1. IrAsTe [P21/c], (001) surface, 9.3 Å film: LAK (remark: doubtful: it includes the strain energy of another functional's geometry) surface energy per unit area 0.8 J/m2
2. AgGaTe2 (silver gallium telluride) [R3m, #160], (11-20) surface plane, 6.7 Å thick: HSE06 (remark: doubtful: it includes the strain energy of another functional's geometry) surface energy per unit area 0.1 J/m2
3. LiMgCl2Br [P2_1/m, #11], (010) surface plane, 9.4 Å thick: r²SCAN surface energy per unit area 0.3 J/m2
4. YFe4Sn6 [I-42m, #121], (001) surface plane, 14.1 Å thick: BEEF-vdW (remark: doubtful: it includes the strain energy of another functional's geometry) surface energy per unit area 0.8 J/m2
5. NiCu5 [P-3m1], (10-10) surface, 6.5 Å film: PBEsol surface energy per unit area 2.0 J/m2
6. Ba4Sr2Ca3 [C2/m, #12], (010) surface plane, 9.3 Å thick: HSE06 (remark: doubtful: it includes the strain energy of another functional's geometry) surface energy per unit area 0.3 J/m2
7. Ta3Au [P4/mmm, #123], (110) surface plane, 7.1 Å thick: PBEsol surface energy per unit area 2.4 J/m2
8. SrCuCo2F8 [Cmmm, #65], (100) surface plane, 10.2 Å thick: r2SCAN+rVV10 surface energy per unit area 0.7 J/m2
9. EuNiGe3 [I4mm, #107], (100) surface plane, 6.4 Å thick: PBEsol surface energy per unit area 1.0 J/m2
10. Hf2CrN3 [Immm, #71], (001) surface plane, 9.2 Å thick: MACE-MPA-0 (machine-learned potential) surface energy per unit area 2.3 J/m2
11. Ni2SnAs [Pmmn, #59], (001) surface plane, 6.5 Å thick: r2SCAN+rVV10 surface energy per unit area 1.3 J/m2
12. Hf5RhSb2 [I4/mcm, #140], (101) surface plane, 12.2 Å thick: r²SCAN surface energy per unit area 1.6 J/m2
13. Li2ZrO3 [Cmmm], (010) surface, 4.7 Å film: vdW-DF-cx (remark: doubtful: it includes the strain energy of another functional's geometry) surface energy per unit area 0.8 J/m2
14. cesium silver iron chloride double perovskite, (110) surface plane, 14.3 Å thick: r2SCAN+rVV10 (remark: not the ground state; doubtful: it includes the strain energy of another functional's geometry) surface energy per unit area 0.3 J/m2
15. Pt3Pd7 [C2/m, #12], (100) surface plane, 13.7 Å thick: r²SCAN surface energy per unit area 2.0 J/m2
16. Nb2C (niobium subcarbide) [Pnma, #62], (010) surface plane, 6.1 Å thick: PBEsol surface energy per unit area 3.4 J/m2